Computed values

At the LAK level, AgAlTe2 (P-4m2) shows an electron effective mass m* of 0.14 mₑ.